First-principles data

compound; symmetry; case; method; result
CeIrAl4Ga2; #123; on the lattice of CeIrAl4Si2; DFT (PBEsol); "mean distance to the nearest neighbour 2.538 Å; mean distance from the Ga site to its first shell of neighbours 2.308 Å"
Ge2Te5; #12; +1.8% shear strain between [100] and [010]; hybrid DFT (HSE06); "mean distance to the nearest neighbour 2.734 Å; shortest distance from Te to its first shell of neighbours 2.639 Å; longest distance from Te to its first shell of neighbours 3.302 Å"
C5H4Cl2OS2; #15; on the lattice of C5H4Br2OS2; r2SCAN+D3(BJ); "mean distance to the nearest neighbour 1.340 Å; mean distance from the Cl site to its first shell of neighbours 1.821 Å"
MnRh2Ga; #225; spins tetrahedral; DFT (PBEsol); mean distance to the nearest neighbour 2.585 Å
NiCo2Ge2; #127; on the lattice of PdCo2Ge2; DFT (r2SCAN); "mean distance to the nearest neighbour 2.418 Å; mean distance from the Ni site to its 14 nearest neighbours 2.820 Å"
WS2; #187; +1.5% biaxial strain in the (0001) plane, other dimensions held; HSE06+D3; "mean distance to the nearest neighbour 2.402 Å; shortest distance from W to its first shell of neighbours 2.402 Å; longest distance from W to its first shell of neighbours 2.402 Å"
Li3PSe4; #31; -2.4% biaxial strain in the (010) plane, other dimensions held; hybrid DFT (HSE06); "mean distance to the nearest neighbour 2.301 Å; shortest distance from P to its first shell of neighbours 2.195 Å; longest distance from P to its first shell of neighbours 2.201 Å"
HfTe5; #63; on the lattice of CrTe5; r2SCAN+rVV10; "mean distance to the nearest neighbour 2.862 Å; mean distance from the Hf site to its 8 nearest neighbours 2.931 Å"